Computed values

PaFrO₃ in Pm-3m by HSE06 => calculated electronic band gap 4.5 eV
Ta₂CdN₄ in Fd-3m by DD-r2SCANH with spin-orbit coupling => calculated electronic band gap 1.1 eV